Calculated properties

Within r2SCAN+rVV10, Ti₂Co₂SnTe (space group I4̄2d) is found to have a net magnetic moment of 0.00 μB/atom.
(Se₆)(Te₃Se₃) (space group R3) was studied in r2SCAN+rVV10, where its shear modulus equals 10 GPa and its Young's modulus equals 25 GPa.
Within DFT-PBEsol, TcRuSi (space group I4mm) is found to have a net magnetic moment of 0.00 μB/atom.
NaGaGeAs2 (space group R3m) was studied in DFT-HSE06, where its calculated band gap equals 0.60 eV.